First-principles data

TiCl* + H* → Ti* + HCl* on TiN(100) (mixed N/Ti termination) | r2SCAN+rVV10//rev-vdW-DF2 (remark: the same calculation in rev-vdW-DF2 missed its lab check; the saddle is only one stage's, and another may be higher; freeing the products takes more than this barrier; DFT didn't follow the whole path; a reactant or product has no intact minimum) | activation energy relative to the separately adsorbed reactants: 2.33 eV
the reaction Ti(CH3)Cl3* + SiCl3* → Ti(CH3)Cl2* + SiCl4* on Si-terminated C54-TiSi2(111) | RPBE//rev-vdW-DF2 (remark: only an estimate, as no saddle converged) | activation energy relative to the separately adsorbed reactants: 1.75 eV
the reaction Ir(CH2CHCH2)* + O* → Ir* + CH2CH(CH2)O* on Ir(211) | RPBE//rev-vdW-DF2 (remark: the saddle is only one stage's, and another may be higher; DFT didn't follow the whole path) | activation energy relative to the separately adsorbed reactants: 2.68 eV
the reaction H2* + Br* → HBr* + H* on Al-terminated Al3Ta(110) | rev-vdW-DF2 (remark: this method missed its lab check) | activation energy relative to the separately adsorbed reactants: 1.58 eV
Zn(C2H5)* + H* → Zn* + C2H6* on the Ni(111) surface | rev-vdW-DF2 (remark: this method missed its lab check) | activation energy relative to the separately adsorbed reactants: 1.41 eV
MoCl4_ads + AlH2_ads → AlH2Cl_ads + MoCl3_ads over Mo(110) | r2SCAN+rVV10//rev-vdW-DF2 (remark: the same calculation in rev-vdW-DF2 missed its lab check; only an estimate, as no saddle converged) | activation energy relative to the separately adsorbed reactants: 0.80 eV
elementary step *PtF2 + *H → *PtF + *HF on the Si-terminated (011) surface of PtSi (b < a < c setting) | r2SCAN+rVV10//rev-vdW-DF2 (remark: the same calculation in rev-vdW-DF2 missed its lab check; a lower minimum lies just before the saddle; only an estimate, as no saddle converged; further bonds break past the saddle) | activation energy relative to the separately adsorbed reactants: 0.97 eV
reaction Ru(CH2CHCHCH2)(PhEt)* + O* → Ru(CH2CHCHCH2)* + cyclo[C(CH2CH3)CH(O)CHCHCHCH]* on Ru(10-15), PhEt: ethylbenzene | RPBE//rev-vdW-DF2 (remark: the path may rise further; a much lower path may exist; only an estimate, as no saddle converged) | activation energy relative to the separately adsorbed reactants: 3.62 eV
reaction of adsorbed AlH3Br with adsorbed TiBr3 to give adsorbed TiHBr3 and adsorbed AlH2Br on Al-terminated γ-TiAl(110) | optB88-vdW//rev-vdW-DF2 (remark: the same calculation in rev-vdW-DF2 missed its lab check; a bond is so stretched that an adsorbate may be little more than its pieces; further bonds break past the saddle) | activation energy relative to the separately adsorbed reactants: 0.13 eV
the reaction TiCl2* + H* → TiCl* + HCl* on Al-terminated Al3Ti(110) | rev-vdW-DF2 (remark: this method missed its lab check) | activation energy relative to the separately adsorbed reactants: 2.00 eV
the reaction Rh(acac)3* + H* → Rh(acac)2* + Hacac* on Si-terminated MnP-type RhSi(011) (axes b < a < c), Hacac: acetylacetone (enol), acac: acetylacetonate | r2SCAN+rVV10//rev-vdW-DF2 (remark: the same calculation in rev-vdW-DF2 missed its lab check; the path may rise further; only an estimate, as no saddle converged) | activation energy relative to the separately adsorbed reactants: 0.95 eV
step in which adsorbed RuF5 and adsorbed AlCl3 react to give adsorbed AlCl3F and adsorbed RuF4 on Al-terminated RuAl(100) | optB88-vdW//rev-vdW-DF2 (remark: the same calculation in rev-vdW-DF2 missed its lab check) | activation energy relative to the separately adsorbed reactants: 0.61 eV
the reaction CH3C(N)CH2O* + O* → CH3C(N)CHO* + OH* on Cu(111) | r2SCAN+rVV10//rev-vdW-DF2 (remark: the same calculation in rev-vdW-DF2 missed its lab check) | activation energy relative to the separately adsorbed reactants: 0.88 eV
the reaction BCl* + H* → HCl* + B* on Rh(111) | r2SCAN+rVV10//rev-vdW-DF2 (remark: the same calculation in rev-vdW-DF2 missed its lab check; the slab's lower magnetic state isn't used) | activation energy relative to the separately adsorbed reactants: 2.20 eV
AlI3* + ScI3* -> AlI4* + ScI2* on Al/Sc-terminated Al3Sc (111) | rev-vdW-DF2 (remark: this method missed its lab check; the barrier may be too low, as DFT didn't follow the whole path; only an estimate, as no saddle converged; the top lies below the separated reactants or products) | activation energy relative to the separately adsorbed reactants: 0.96 eV
the reaction Mo(NH2)F2* + H* → Mo(NH2)F* + HF* on Mo/N-terminated β-Mo2N(001) | RPBE//rev-vdW-DF2 | activation energy relative to the separately adsorbed reactants: 1.68 eV
Si3H8(a) + Br(a) → SiH3SiH2SiH2(a) + HBr(a) on tetragonal MoSi2(112) (Si-terminated) | r2SCAN+rVV10//rev-vdW-DF2 (remark: the same calculation in rev-vdW-DF2 missed its lab check) | activation energy relative to the separately adsorbed reactants: 1.30 eV
Zn(C2H5)* + H* → Zn* + C2H6* on the W(110) surface | optB88-vdW//rev-vdW-DF2 (remark: the same calculation in rev-vdW-DF2 missed its lab check; a lower path, on which other bonds change too, may exist) | activation energy relative to the separately adsorbed reactants: 1.53 eV
reaction HI* + O* → OH* + I* on Al-terminated θ-CuAl2(001) | RPBE//rev-vdW-DF2 | activation energy relative to the separately adsorbed reactants: 0.12 eV
NH3* + I* → NH2* + HI* on NiAl(110) (Al/Ni termination) | rev-vdW-DF2 (remark: this method missed its lab check) | activation energy relative to the separately adsorbed reactants: 1.97 eV
TiSi(210) surface step from Ti(CH3)2* + H* to Ti(CH3)* + CH4* (reaction on the Si-terminated slab, bulk cell b < c < a) | r2SCAN+rVV10//rev-vdW-DF2 (remark: the same calculation in rev-vdW-DF2 missed its lab check; the saddle is only one stage's, and another may be higher; a lower minimum lies just before the saddle; DFT didn't follow the whole path) | activation energy relative to the separately adsorbed reactants: 0.75 eV
adsorbed WF6 + adsorbed Si → adsorbed WF5 + adsorbed SiF on Si-terminated tetragonal WSi2(112) | rev-vdW-DF2 (remark: this method missed its lab check; DFT didn't follow the whole path) | activation energy relative to the separately adsorbed reactants: 1.01 eV
surface step NH3* + Cl* → NH2* + HCl* on δ-Ni2Si(100) terminated by Ni, with Miller indices referred to axes b < a < c | RPBE//rev-vdW-DF2 | activation energy relative to the separately adsorbed reactants: 1.50 eV